DFT results

| compound | case | functional | remark | result |
|---|---|---|---|---|
| sapphire (aluminum oxide) | Cl$_{O}$-Cl$_{O}$ pair, in its lowest form at each charge | HSE | not checked against measurements | relaxation volume in charge state 0 31.9 Å³; slope of the defect formation energy versus biaxial strain in the (001) plane (tensile positive) for charge state 0 -890 meV/%; rate of change of the formation energy with uniaxial-stress tensile strain along [100], q = 0, lowest value over orientations -336 meV/%; highest slope of formation energy vs. tensile strain among defect orientations, uniaxial stress along [100], charge 0 -288 meV/% |
| wurtzite gallium nitride | Ge$_{Ga}$-N$_{i}$ pair, in its lowest form at each charge | HSE | the pair may not be bound; not checked against measurements | trace of the relaxation volume tensor for q = +2, E$_{F}$ at the VBM 13.1 Å³; defect relaxation volume in charge state +2 at E$_{F}$ = E$_{CBM}$ 25.3 Å³; dE_f/dε_∥ ((001) biaxial strain, tension positive, charge state +2, E$_{F}$ = E$_{VBM}$) -281 meV/%; lowest slope of formation energy vs. tensile strain among defect orientations, uniaxial stress along [100], charge +2, Fermi level at the valence band maximum -114 meV/%; strain coefficient of the formation energy (tension positive) for uniaxial loading along [100] with free lateral relaxation, most positive over orientations, charge +2, Fermi level at E$_{V}$ -58 meV/% |